α-cristobalite SiO₂(101) surface with 2.4 OSi(CH3)3 and 2.4 OH groups per nm², C atom (in a molecule with no bond to the surface; bonded to H and 2 C; one of 5 alike) of intact adsorbed aniline, coverage 0.61 per nm²; r²SCAN ΔSCF on r²SCAN+rVV10 geometries (remark: not checked against measurements; one of several forms of this termination); core-level C 1s binding-energy shift (relative to C bonded to H and 2 C in gaseous aniline, 1.39 and 1.40 Å from its heavy neighbours) -0.76 eV; initial-state part of the C 1s shift (relative to C bonded to H and 2 C in gaseous aniline, 1.39 and 1.40 Å from its heavy neighbours) 0.04 eV; final-state (screening) part of the C 1s shift (relative to C bonded to H and 2 C in gaseous aniline, 1.39 and 1.40 Å from its heavy neighbours) -0.80 eV